Computed values

| crystal | symmetry | case | functional | remark | result |
|---|---|---|---|---|---|
| diamond cubic Si | - | Cl$_{\mathrm{i}}$–C$_{\mathrm{Si}}$ complex, net spin 1 μB at charge 0 and 0 μB at charge -1, in a metastable form at charge -1 | DD-r2SCAN + one-dimensional multiphonon theory with HSE06 coupling | one charge would lose its carrier to a band; such values missed their lab check badly, and real capture can be far faster | electron trapping cross-section at 300 K, direct multiphonon mechanism, trap charge 0 before capture 1e-15 cm² |
| ZrSiO4 | I41/amd | Y on Zr's site, net spin 1 μB at charge 0 and 0 μB at charge -1 | HSE06 + one-dimensional multiphonon theory | the carrier changes its orbital on the way; depends on the cell's size; from an extrapolated curve; other routes probably dominate; near or past the s-wave limit, so it only shows fast capture; such values missed their lab check badly, and real capture can be far faster | direct NMP hole capture cross section, 300 K, charge state -1 5.7e-15 cm²; direct NMP hole capture cross section, 450 K, charge state -1 1.2e-14 cm²; hole trapping coefficient at 300 K via direct multiphonon emission, trap charge state -1 prior to capture 3.4e-08 cm³/s; activation energy of the hole capture cross section near 300 K for charge state -1 0.06 eV |
| anatase (TiO$_{2}$) | - | point defect Ni$_{\mathrm{Ti}}$, net spin 1 μB at charge -1 and 2 μB at charge -2 | HISS + one-dimensional multiphonon theory with HSE06 coupling | a lower electronic state was found; the host also self-traps holes; from an extrapolated curve; other routes probably dominate; such values missed their lab check badly, and real capture can be far faster | direct NMP hole capture cross section, 300 K, charge state -2 1.7e-17 cm² |
| tetragonal SrTiO3 | I4/mcm | Co on Ti's site, net spin 3 μB at charge 0 and 4 μB at charge -1, in a metastable form at charge 0 | HISS + one-dimensional multiphonon theory with HSE06 coupling | depends on the cell's size; may include a distortion of the host itself; from an extrapolated curve; other routes probably dominate; such values missed their lab check badly, and real capture can be far faster | direct NMP hole capture cross section, 300 K, charge state -1 1.1e-16 cm² |
| wurtzite GaN | - | Ge$_{\mathrm{Ga}}$–F$_{\mathrm{N}}$ complex, net spin 1 μB at charge +2 and 0 μB at charge +1 | HSE06 + one-dimensional multiphonon theory | one charge is never the lowest (negative U); the pair isn't bound at some charges; from an extrapolated curve; such values missed their lab check badly, and real capture can be far faster | electron trapping cross-section at 300 K, direct multiphonon mechanism, trap charge +2 before capture 1.4e-14 cm²; electron trapping cross-section at 150 K, direct multiphonon mechanism, trap charge +2 before capture 8.4e-15 cm²; electron trapping cross-section at 450 K, direct multiphonon mechanism, trap charge +2 before capture 2.4e-14 cm²; C$_{n}$ (300 K, direct multiphonon capture, defect charge q = +2 before capture) 3.6e-07 cm³/s; activation energy of the electron capture cross-section near 300 K, charge state +2 0.03 eV |
| zincite (ZnO) | - | point defect Au$_{\mathrm{Zn}}$, net spin 1 μB at charge 0 and 0 μB at charge -1 | HSE06 + one-dimensional multiphonon theory | from an extrapolated curve; other routes probably dominate; depends on where the coupling is taken; such values missed their lab check badly, and real capture can be far faster | direct NMP hole capture cross section, 300 K, charge state -1 2.9e-16 cm²; direct NMP hole capture cross section, 150 K, charge state -1 1.2e-16 cm²; direct NMP hole capture cross section, 450 K, charge state -1 7.6e-16 cm²; hole trapping coefficient at 300 K via direct multiphonon emission, trap charge state -1 prior to capture 2.6e-09 cm³/s; activation energy of the hole capture cross section near 300 K for charge state -1 0.05 eV |
| cubic BAs | F-43m | interstitial H, net spin 1 μB at charge 0 and 0 μB at charge -1, in a metastable form at charge 0 | HSE06 + one-dimensional multiphonon theory | from an extrapolated curve; such values missed their lab check badly, and real capture can be far faster | electron trapping cross-section at 300 K, direct multiphonon mechanism, trap charge 0 before capture 3e-19 cm²; electron trapping cross-section at 150 K, direct multiphonon mechanism, trap charge 0 before capture 6.6e-20 cm²; electron trapping cross-section at 450 K, direct multiphonon mechanism, trap charge 0 before capture 1.1e-18 cm²; C$_{n}$ (300 K, direct multiphonon capture, defect charge q = 0 before capture) 6e-12 cm³/s; activation energy of the electron capture cross-section near 300 K, charge state 0 0.08 eV |
| rutile SnO$_{2}$ | P4$_{2}$/mnm, No. 136 | point defect Mg$_{\mathrm{Sn}}$, net spin 2 μB at charge 0 and 1 μB at charge -1 | r2SCAN + one-dimensional multiphonon theory with HSE06 coupling | the spin is unsure; a lower electronic state was found; depends on the cell's size; such values missed their lab check badly, and real capture can be far faster | direct NMP hole capture cross section, 300 K, charge state -1 7.4e-15 cm² |
| theta-Al2O3 | C2/m | vacancy of O, on the O site with 3 Al neighbours at a mean 1.83 Å, net spin 1 μB at charge +1 and 0 μB at charge 0, in a metastable form at charge 0 | r2SCAN + one-dimensional multiphonon theory with HSE06 coupling | one charge is never the lowest (negative U); such values missed their lab check badly, and real capture can be far faster | direct NMP hole capture cross section, 300 K, charge state 0 1.4e-16 cm² |
| α-quartz SiO$_{2}$ | P3$_{2}$21, No. 154 | O$_{\mathrm{i}}$–P$_{\mathrm{Si}}$ complex, net spin 1 μB at charge 0 and 0 μB at charge -1, in a metastable form at charge -1 | HSE06 + one-dimensional multiphonon theory | other routes probably dominate; depends on where the coupling is taken; such values missed their lab check badly, and real capture can be far faster | direct NMP hole capture cross section, 300 K, charge state -1 2.5e-21 cm²; direct NMP hole capture cross section, 150 K, charge state -1 9.9e-22 cm²; direct NMP hole capture cross section, 450 K, charge state -1 1e-20 cm²; hole trapping coefficient at 300 K via direct multiphonon emission, trap charge state -1 prior to capture 1.4e-14 cm³/s; activation energy of the hole capture cross section near 300 K for charge state -1 0.07 eV |
| α-Ge | - | N$_{\mathrm{Ge}}$–C$_{\mathrm{Ge}}$ complex, net spin 1 μB at charge -2 and 0 μB at charge -3 | r2SCAN + one-dimensional multiphonon theory with HSE06 coupling | it has rearranged away from the named sites; one charge is never the lowest (negative U); depends on the cell's size; one charge would lose its carrier to a band; such values missed their lab check badly, and real capture can be far faster | electron trapping cross-section at 300 K, direct multiphonon mechanism, trap charge -2 before capture 1.5e-18 cm² |
| 4H-SiC | - | vanadium substituting for Si neighboring Sc substituting for Si, on the quasi-cubic site of Si and the quasi-cubic site of Si, net spin 0 μB at charge 0 and 1 μB at charge -1, in a metastable form at charge 0 | HISS + one-dimensional multiphonon theory with HSE06 coupling | other routes probably dominate; such values missed their lab check badly, and real capture can be far faster | electron trapping cross-section at 300 K, direct multiphonon mechanism, trap charge 0 before capture 9.6e-24 cm²; direct NMP hole capture cross section, 300 K, charge state -1 6.3e-20 cm² |